We ran r2SCAN shifted to the HSE06 gap on RuP3O9 [C2/c] and found that its RI at 589 nm (along b) is 1.74, its refractive index n for 589 nm light polarised at 16° to the c axis is 1.78 and its refractive index for 589 nm light polarised at an angle of 53° to the a-axis is 1.79.
When Li2CeSc2Se6 [C2/m] is calculated with r2SCAN shifted to the HSE06 gap, the n(589 nm, E ⊥ ab) is 2.75, the a-axis refractive index at 589 nm is 3.24 and the RI at 589 nm (along b) is 3.27.
Experiment gives Bi4Ti3O12 (phase not stated) a refractive index of 2.59 (single crystal). When bismuth titanate [#12] is calculated with r2SCAN shifted to the HSE06 gap + SOC, the refractive index n for 589 nm light polarised at 46° to the c axis is 2.44, the RI at 589 nm (along b) is 2.57 and the refractive index for 589 nm light polarised at an angle of 39° to the a-axis is 2.58.
When Cs2GeF4 [#11] is calculated with r2SCAN shifted to the HSE06 gap, the refractive index n for 589 nm light polarised at 13° to the c axis is 1.45, the RI at 589 nm (along b) is 1.47 and the refractive index for 589 nm light polarised at an angle of 32° to the a-axis is 1.47.
When Cs4Pb3Cl10 [#139] is calculated with r2SCAN shifted to the HSE06 gap + SOC, the refractive index at 589 nm (E ⊥ c) is 2.05 and the c-axis refractive index at 589 nm is 2.01.
We ran r2SCAN+U+rVV10 shifted to the HSE06 gap on Fe7Sb10O18Cl8 [P-1] and found that its n (λ = 589 nm, E at 34° to b) is 2.11, its refractive index n for 589 nm light polarised at 43° to the c axis is 2.17 and its refractive index n for 589 nm light polarised at 50° to the c axis is 2.20.
When Ag3P2O7 [#74] is calculated with r2SCAN shifted to the HSE06 gap, the a-axis refractive index at 589 nm is 1.42, the RI at 589 nm (along b) is 1.52 and the c-axis refractive index at 589 nm is 0.62.
When C2H5IN6PbS [#14] is calculated with r2SCAN+rVV10 shifted to the HSE06 gap, the refractive index n for 589 nm light polarised at 23° to the c axis is 2.05, the RI at 589 nm (along b) is 2.12 and the refractive index for 589 nm light polarised at an angle of 40° to the a-axis is 2.16.
When La2NSeF [#12] is calculated with r2SCAN shifted to the HSE06 gap, the refractive index for 589 nm light polarised at an angle of 15° to the a-axis is 2.40, the refractive index n for 589 nm light polarised at 51° to the c axis is 2.49 and the RI at 589 nm (along b) is 2.53.
We ran r2SCAN+rVV10 shifted to the HSE06 gap on C5H9N2O4P [#4] and found that its RI at 589 nm (along b) is 1.65, its refractive index for 589 nm light polarised at an angle of 10° to the a-axis is 1.66 and its 589 nm index of refraction with vibration direction nearly normal to (001) is 1.83.
When Na3TmBi2S6 [#12] is calculated with r2SCAN shifted to the HSE06 gap, the n(589 nm, E ⊥ ab) is 2.66, the a-axis refractive index at 589 nm is 2.95 and the RI at 589 nm (along b) is 2.95.
We ran r2SCAN+rVV10 shifted to the HSE06 gap on HI3O8 [#14] and found that its RI at 589 nm (along b) is 2.11, its refractive index for 589 nm light polarised at an angle of 17° to the a-axis is 2.24 and its refractive index n for 589 nm light polarised at 50° to the c axis is 2.39.